First-principles data

DFT (r2SCAN) gives IrO₂ in contact with ZnO(0001̄) an interfacial energy σ of 1.37 J/m^2.

DFT (r2SCAN) predicts that Mo₃Ga in contact with InAs(001) has an interfacial energy σ of 1.51 J/m^2.

DFT (r2SCAN) predicts that ScPd2Ga on Ge(110) has an interfacial energy σ of 0.48 J/m^2.

DFT (r2SCAN) predicts that Rh₂P in contact with InGaP₂(001) has an interfacial energy σ of 0.81 J/m^2.

DFT (r2SCAN) predicts that Rh₂Si in contact with Si(001), with interfacial S has an interfacial energy σ of 0.33 J/m^2.

DFT (r2SCAN) gives PdSb in contact with 3C-SiC(001) an interfacial energy σ of 1.48 J/m^2.

DFT (r2SCAN) gives Rh₂Si in contact with Si(111), with interfacial Ti an interfacial energy σ of -0.41 J/m^2.

DFT (r2SCAN) predicts that MoSi₂ in contact with ZnO(101̄0) has an interfacial energy σ of 1.79 J/m^2.

DFT (r2SCAN) gives Ni₃Sn₄ in contact with 4H-SiC(0001̄) an interfacial energy σ of 1.57 J/m^2.

DFT (r2SCAN) predicts that YPb₃ in contact with Ge(001) has an interfacial energy σ of 0.30 J/m^2.

DFT (r2SCAN) gives Hf₃Si₂ in contact with GaSb(001) an interfacial energy σ of 0.58 J/m^2.

DFT (r2SCAN) gives Mg in contact with InGaP₂(110) an interfacial energy σ of -1.01 J/m^2.

DFT (r2SCAN) gives LaPd₃ in contact with 4H-SiC(0001) an interfacial energy σ of 1.38 J/m^2.

DFT (r2SCAN) gives TaCr₂ in contact with SiGe(001) an interfacial energy σ of 0.85 J/m^2.

DFT (r2SCAN) gives RhSn2 on c-BN(110) an interfacial energy σ of 3.66 J/m^2.

DFT (r2SCAN) predicts that YGe in contact with AlGaN₂(0001̄) has an interfacial energy σ of 1.10 J/m^2.

DFT (r2SCAN) predicts that PdSn3 on Ga2AsSb(001) has an interfacial energy σ of 0.45 J/m^2.

DFT (r2SCAN) gives Sb in contact with GaAs(110) an interfacial energy σ of 0.60 J/m^2.

DFT (r2SCAN) gives Pd₂As in contact with ZnO(101̄0) an interfacial energy σ of 1.37 J/m^2.

DFT (r2SCAN) gives AuSb₂ in contact with SiGe(110) an interfacial energy σ of 0.69 J/m^2.

DFT (r2SCAN) predicts that Zr₂Si in contact with Si(111), with interfacial S has an interfacial energy σ of 0.37 J/m^2.

DFT (r2SCAN) gives HfRh₃ in contact with Ga₂AsSb(110) an interfacial energy σ of 0.29 J/m^2.

DFT (r2SCAN) predicts that V in contact with β-Ga₂O₃(010) has an interfacial energy σ of -1.19 J/m^2.

DFT (r2SCAN) gives PdZn in contact with 3C-SiC(110) an interfacial energy σ of 1.96 J/m^2.

DFT (r2SCAN) predicts that TiGe2 on In2AsP(110) has an interfacial energy σ of 0.98 J/m^2.

DFT (r2SCAN) gives ErBi on β-Ga2O3(-201) an interfacial energy σ of -3.60 J/m^2.

DFT (r2SCAN) predicts that ScCo in contact with GaSb(110) has an interfacial energy σ of 0.25 J/m^2.

DFT (r2SCAN) predicts that ZrPd3 on Si(110) has an interfacial energy σ of 0.74 J/m^2.

DFT (r2SCAN) predicts that YSi in contact with Si(110), with interfacial S has an interfacial energy σ of 0.39 J/m^2.

DFT (r2SCAN) gives YIn3 on AlGaN2(000-1) an interfacial energy σ of 1.04 J/m^2.

DFT (r2SCAN) predicts that Sc₅Si₃ in contact with Si(110), with interfacial As has an interfacial energy σ of 0.31 J/m^2.

DFT (r2SCAN) predicts that NiAs₂ in contact with 4H-SiC(0001) has an interfacial energy σ of 1.67 J/m^2.